Simulation summary

PtPdSe₂S₂ (space group #14) was studied in r2SCAN (remark: doubtful: it includes the strain energy of another functional's geometry), where its formation energy equals -0.31 eV per atom. B₁₂GeC₂ (space group #8) was studied in MACE-MPA-0 (machine-learned potential), where its formation energy equals -0.01 eV per atom. HfZrWN₃ (space group #44) was studied in PET-OMat-S (machine-learned potential), where its formation energy equals -1.20 eV per atom. Within PBEsol, Ru₃Al (space group #71) is found to have a formation energy of -0.11 eV per atom. Experiment gives FeSi (P213) a formation enthalpy of -19.2 kcal/mol (FeSi type). Within LDA, ε-iron monosilicide (remark: doubtful: it includes the strain energy of another functional's geometry) is found to have a formation energy of -0.68 eV per atom. Within PBE, InGaB₆Sb₈ (space group #38) is found to have a formation energy of 0.40 eV per atom. Within PBE+D3(BJ), a free-standing 2D crystal of TaWSe₄ (space group #12) (1 layer) is found to have a formation energy of -0.54 eV per atom. W2MoS3Se3 (space group Cm) was studied in optB86b-vdW (remark: doubtful: it includes the strain energy of another functional's geometry), where its formation energy equals -0.79 eV per atom. Within PBEsol, Ta₃Hf₃Ti₂Si₈ (space group #25) (remark: doubtful: it includes the strain energy of another functional's geometry) is found to have a formation energy of -0.46 eV per atom. Within LDA, Pb₅S₃Te₂ (space group #166) (remark: doubtful: it includes the strain energy of another functional's geometry) is found to have a formation energy of -0.56 eV per atom. Cd₂I₃Cl (space group #166) was studied in r2SCAN+D3(BJ), where its formation energy equals -1.04 eV per atom. Within PBEsol, HfZrTi2O8 (space group Imm2) is found to have a formation energy of -3.33 eV per atom. ScInN₂ (space group #12) was studied in PBEsol, where its formation energy equals -0.90 eV per atom. Within PBE+D3(BJ), Hf₂ZrTiCl₁₆ (space group #1) is found to have a formation energy of -1.87 eV per atom. Within SevenNet-l3i5 (machine-learned potential), Ni₆Sn₂BiSb (space group #25) is found to have a formation energy of -0.10 eV per atom. Within PET-MAD-S 1.6 (machine-learned potential), disilicon carbide (space group #20) is found to have a formation energy of 0.42 eV per atom.